First-principles data

Sr3PtAl3Ge2 (P-62m) by DFT-r2SCAN -> states at Fermi level with spin-orbit coupling 0.39 per eV per atom
SnGeO3 (P21/c) by r²SCAN+rVV10 -> nearest neighbours (Ge–O) 1.75 Å, nearest neighbours (Sn–O) 2.15 Å
ordered CsNaPS3 (C2/m) by r²SCAN+rVV10 -> hole mass (along b) 0.92 m_e, hole mass (along a) 1.4 m_e, hole mass (normal to the ab plane) 21 m_e
Y2ScZrN4 (P2/m) by DFT-r2SCAN -> states at the Fermi level per eV per atom of its element (Y 4d) 0.21, states at the Fermi level per eV per atom of its element (Sc 3d) 0.19, states at the Fermi level per eV per atom of its element (Zr 4d) 0.32, states at the Fermi level per eV per atom of its element (N 2p) 0.053
Mg8AuSn2 (Immm) by DFT-r2SCAN -> mean Bader charge (Mg) 1.39 e, mean Bader charge (Au) -4.59 e, mean Bader charge (Sn) -3.28 e
La4GaTeS2 (P2/m) by r²SCAN+rVV10 -> volume 29 Å³ per atom
V5Mo4Fe (P4/mmm) by DFT-r2SCAN -> states at the Fermi level per eV per atom of its element (V 3d) 0.51, states at the Fermi level per eV per atom of its element (Mo 4d) 0.38, states at the Fermi level per eV per atom of its element (Fe 3d) 0.31
ThRe4Si2 (Pnnm) by DFT-r2SCAN (remark: metallic, and in good metals electrons carry most of the heat) -> bulk over shear modulus 1.94, longitudinal sound speed 5.16 km/s, transverse sound speed 2.85 km/s, mean sound speed 3.18 km/s, Debye temperature 370 K, minimum lattice thermal conductivity 0.92 W/(m K)
K2Fe2Cl7 (C2/m) by r²SCAN+U+rVV10 -> largest spin moment within a sphere 3.72 μB
Ba3PdI2 (Immm) by r²SCAN+rVV10 -> states at Fermi level with spin-orbit coupling 0.44 per eV per atom
NaCoPO4 (sodium cobalt phosphate) (Pnma) by r²SCAN+U -> distance to the next valence band of its spin 0.00 eV
MgAu10 (C2/m) by DFT-r2SCAN -> nearest neighbours (Mg–Au) 2.86 Å, nearest neighbours (Au–Au) 2.87 Å
Sc12C5O (C2/m) by DFT-r2SCAN (remark: metallic, and in good metals electrons carry most of the heat) -> bulk over shear modulus 2.00, longitudinal sound speed 6.67 km/s, transverse sound speed 3.65 km/s, mean sound speed 4.07 km/s, Debye temperature 468 K, minimum lattice thermal conductivity 1.2 W/(m K)
Rh3B (Imm2) by DFT-r2SCAN -> volume 12 Å³ per atom
Tl2CeAg2Se4 (C2/m) by r²SCAN+rVV10 -> calculated least direct gap with spin-orbit coupling 0.53 eV
SrPu2S4 (Cmcm) by r²SCAN+rVV10 -> volume 26 Å³ per atom
VW4Mo (P-3m1) by DFT-r2SCAN -> states at the Fermi level 0.37 per eV per atom
C13H15N3O2S (P-1) by r²SCAN+rVV10 -> elastic constant (C24) 3.7 GPa, elastic constant (C25) 3.1 GPa, elastic constant (C26) 3.0 GPa, elastic constant (C34) 2.7 GPa, elastic constant (C35) 2.4 GPa, elastic constant (C36) -0.4 GPa
Ca6Ag2Al (Immm) by DFT-r2SCAN -> resistivity times mean free path along worst axis 51.1 ×10⁻¹⁶ Ω m²
Hf2Ti (Pnma) by DFT-r2SCAN -> volume 21 Å³ per atom
La7Co2Bi3 (Cmmm) by r²SCAN+rVV10 -> resistivity times mean free path along worst axis 48.9 ×10⁻¹⁶ Ω m², spin polarisation of current -18 %
Hf3Ru2Pt (P4/mmm) by DFT-r2SCAN -> formation energy -0.9 eV per atom
Cu7Ag (Fmmm) by DFT-r2SCAN -> volume 12 Å³ per atom
Hf4GeP (P4/mcc) by DFT-r2SCAN -> mean Bader charge (Hf) 0.81 e, mean Bader charge (Ge) -1.56 e, mean Bader charge (P) -1.69 e
C26H36N4O8Zn (P-1) by r²SCAN+rVV10 -> elastic constant (C44) 7.0 GPa, elastic constant (C55) 9.3 GPa, elastic constant (C66) 5.7 GPa, elastic constant (C14) -1.6 GPa, elastic constant (C15) -3.2 GPa, elastic constant (C16) 0.4 GPa
CuCrO4 (copper(II) chromate) (C2/c) by DFT-r2SCAN -> distance to the next valence band of its spin 0.21 eV
Rh5Zn4Ga (P4/mmm) by DFT-r2SCAN -> resistivity times mean free path along worst axis 13.3 ×10⁻¹⁶ Ω m²
Ag2Au5Zn (I4/mmm) by DFT-r2SCAN -> mean Bader charge (Ag) 0.20 e, mean Bader charge (Au) -0.22 e, mean Bader charge (Zn) 0.71 e
TlHg2MnCl8 (P-1) by r²SCAN+U+rVV10 -> Neel temperature 2.3 K, mean field temperature 3.5 K, Curie Weiss temperature -4.2 K, magnon bandwidth 0.50 meV, fastest magnon speed 0.45 km/s, slowest magnon speed 0.10 km/s
K2Si2O5 (Cc) by r²SCAN + spin-orbit coupling -> valence spin splitting 0.00 meV, conduction spin splitting 0.00 meV
HoTe3 (Cmcm) by r²SCAN+rVV10 -> electrons per atom (filled shells, Ho 5d) 2.0, electrons per atom (filled shells, Te 5s) 1.8, band centre from the Fermi level (filled shells, Te 5s) -11.21 eV, electrons per atom (filled shells, Te 5p) 4.2, band centre from the Fermi level (filled shells, Te 5p) -2.85 eV
CaNiRhO4 (C2/c) by r²SCAN+U -> quadrupole coupling size (Ni) 24.1 MHz, highest NQR line (Ni) 13.1 MHz, field gradient Vzz (Rh) -11.6 ×10²¹ V/m², field gradient's asymmetry (Rh) 0.30